When a Ti atom (bonded to 5 N at 1.98 to 2.17 Å; in the electrode's outer plane) in a stack of amorphous SiO2 sandwiched between TiN(001) electrodes with 1.7 additional O atoms/nm² is calculated with r2SCAN ΔSCF (remark: atoms' shifts narrowly missed their lab check; one small model of the interface), the Fermi-level-referenced Ti 2p3/2 binding energy (calibrated with one measured line) is 455.28 eV and the Ti 2p core-level shift (CLS) with respect to the mean line inside the electrode is 0.19 eV.